DFT results

LAK predicts that MnBi2Te4 (space group R-3m) has a net moment of 0.71 μB per atom.

PBE+D3(BJ) gives Ti substituting for Sb (3-fold site) in Sb2S3 (space group Pnma) (1 in 16) a net spin moment of the cell of 0.998 μB and a largest spin moment on one atom of 0.718 μB.

r2SCAN meta-GGA gives PdNiGeSi (space group P2_1) a volume of 14.2 Å³ per atom.

AM05 predicts that VTaO4 (space group I-4m2) has a net moment of 0.32 μB per atom.

r2SCAN meta-GGA gives Al incorporated on the Ge sublattice (site 3 of 3) in a sheet of GeAs (dopant: Al, 8.33%) a work function of 5.59 eV.

GGA-PBEsol predicts that a two-dimensional (2D) nanosheet of Hf2ZrTiS8 has a calculated widest gap near the Fermi level of 0.575 eV and a calculated gap between filled and empty levels of 0.575 eV.

PET-OMat-S (machine-learned potential) predicts that the (001) face of Hf2TiC3 (space group Immm) (thickness t = 14.3 Å) has a surface energy of 3.14 J/m².

GGA-PBEsol predicts that a neutral Re vacancy in Re3As2S3 (space group P-62m) (vs. pure elements, 24 atoms/cell) has a defect formation energy of -0.78 eV.

PET-OMAD-S+D3(BJ) (machine-learned potential) predicts that a two-dimensional (2D) nanosheet of MgZnBr4 (space group C2/m) (3 ML) has a cleavage energy of 0.33 J/m².

GGA-PBEsol predicts that the (11-20) face of CdMgSSe (space group P3m1) (thickness t = 6.3 Å) has an electron affinity of 3.75 eV.

GGA-PBEsol gives Fe2Co3ZnO8 (space group Imm2) a density of 6.173 g/cm³, a mean distance to the nearest neighbour of 1.906 Å, a lattice constant a of 5.597 Å, a lattice constant b of 5.720 Å, a lattice constant c of 8.098 Å and a mean distance from Fe to its 4 nearest neighbours of 1.912 Å.

CHGNet 0.3.0 (machine-learned potential) predicts that the (100) face of WIrO4 (space group Cmmm) (thickness t = 13.1 Å) has a surface energy of 0.86 J/m².

RPBE predicts that hcp Ir (space group P63/mmc) has a density of states within about 0.4 eV of the Fermi level of 1.146 states/eV per atom.

HSE06 hybrid DFT predicts that the (110) face of rock salt PbSe (thickness t = 4.4 Å) has an electron affinity of 3.05 eV. When PbSe (Fm-3m) is measured, the electron affinity is 4.2 eV.

PET-OMat-S (machine-learned potential) predicts that the (100) face of CoPt2Ni3 (space group C2/m) (thickness t = 19.2 Å) has a surface energy of 1.42 J/m².

r2SCAN meta-GGA predicts that a two-dimensional (2D) nanosheet of TiSnW2S4Se4 has a density of states within about 0.4 eV of the Fermi level of 0.297 states/eV per atom.

r2SCAN+rVV10 predicts that the (100) face of LiFeP (space group P4/nmm) (thickness t = 7.3 Å) (remark: doubtful) has a work function of 4.37 eV.

r2SCAN meta-GGA predicts that Ge incorporated on the Sb sublattice in Cu2Sb (space group P4/nmm) (1/8 substitution) has a substitution energy of 0.30 eV.

WC predicts that Mg2ZnCd5O8 (space group Pm) has a volume of 14.6 Å³ per atom.

GGA-PBEsol gives Mo4GaSe4S4 (space group Cm) a largest spin moment on one atom of 0.143 μB.

DFT-LDA gives a two-dimensional (2D) nanosheet of Sb2SeTe2 (space group R3m) (3 ML) (remark: doubtful) an electron affinity of 4.37 eV.

GGA-PBEsol gives the (11-20) face of CsNaF2 (space group R-3m) (thickness t = 9.5 Å) (remark: doubtful: the pseudopotential, basis or grid may have caused an error) a calculated band gap of 4.85 eV.

HSE06@PBE predicts that the (100) face of SnSi3 (space group C2/m) (9.9 Å film with H-terminated surfaces) has a calculated band gap of 1.56 eV.

DFT-LDA gives a neutral N vacancy (next to 2 Al and 4 Sc) in Sc3AlN4 (space group C2/m) (48-atom cell) a calculated widest gap near the Fermi level of 0.439 eV and a calculated gap between filled and empty levels of 0.000 eV.